Simulation summary

HSE06 on r2SCAN geometries predicts that an O atom (bonded to 2 In and 1 Ga; 3.33 Å from the defect) (the higher in coupling of 2 such) at an O vacancy holding two H (charge +2; as one H on metal and a hydroxyl; the missing O was bonded to 3 In and 1 Ga; nearest metals In at 2.1 Å, Ga at 2.1 Å, In at 2.4 Å, In at 2.6 Å and In at 3.3 Å) in amorphous In-Ga oxide (In:Ga = 2:1) (remark: such values missed their lab check; a learned potential made the glass) has an oxygen-17 quadrupolar coupling C_Q of 5.78 MHz.
LAK gives Ga3Pt5 [#65] (relaxed using the r2SCAN functional, c the shortest axis and b the longest) (remark: the lattice has imaginary phonons at 295 K in one or more functionals) a specific Sharvin conductance, (111) plane of 0.528 ×10¹⁵ S/m².
r2SCAN+rVV10 predicts that initially bare Mo(100), after adsorbing 1.3 N per nm² (0.79 nm² cell) (remark: from a provisional projection; r2SCAN+rVV10's magnetism here may be an artefact) has a pre-modification mean ICOHP of the Mo-Mo back bonds that survive, at surface Mo that becomes bonded to 1 added N of -2.16 eV and a post-modification mean ICOHP of surviving Mo-Mo back bonds at surface Mo bonded to 1 added N of -1.82 eV.
r2SCAN on r2SCAN+rVV10 geometries predicts that a freestanding (-111)-oriented monoclinic HfO2 (P21/c) thin film with a thickness of 4 cation layers (unpassivated) (remark: not checked against measurements) has a surface energy (mean of both faces) of 1.3 J/m^2, an energy difference E − E_m (m: bulk monoclinic P21/c phase) of 428.5 meV per cation and a magnitude of the vacuum-level step across the film of 0.00 eV.
rev-vdW-DF2 predicts that PtI3 [C2/c] (remark: not checked against measurements) has a G_f at 200 °C vs. solid Pt and I2 gas at 1 bar (harmonic) of -0.126 eV/atom, a G_f at 300 °C vs. solid Pt and I2 gas at 1 bar (harmonic) of -0.066 eV/atom and a G_f at 400 °C vs. solid Pt and I2 gas at 1 bar (harmonic) of -0.008 eV/atom.
binary-encounter-Bethe (BEB) theory on Hartree-Fock orbitals with an ωB97M-V threshold predicts that gaseous RhCl3 (name: rhodium trichloride) (remark: not checked against measurements; Hartree-Fock's electronic state may differ from DFT's; a ground state's spin is unsure) has a maximum total ionisation cross section by electron impact of 13.8 Å² and an energy of the electron-impact ionisation cross-section maximum of 75 eV.
optB88-vdW//rev-vdW-DF2 predicts that the reaction CH2C(O)CHCCH* → CH2CCHCCH* + O* on Al/Ir-terminated IrAl(110) (remark: not checked against measurements) has a reaction energy E_rxn, non-interacting separate adsorbates of 0.21 eV.
r²SCAN gives an O atom (bonded to 2 In and 2 Zn; 2.47 Å from the defect) (the higher in shift of 2 such) at interstitial H (charge -1; as H on metal; nearest metals Zn at 1.7 Å, Zn at 1.8 Å, In at 2.8 Å, Zn at 2.9 Å and Zn at 3.1 Å) in amorphous In-Zn-O with In:Zn = 1:1 (remark: not checked against measurements; a learned potential made the glass; usually not the lowest form at this charge; without the cell's charged background, about 0.2 eV higher per unit of positive charge; with the core hole its sign may differ) an O 1s BE shift (initial state only) vs. mean O BE of the defect-free film of -0.18 eV and an initial-state O 1s core-level shift (CLS) from the same atom's binding energy in the pristine structure of -0.29 eV.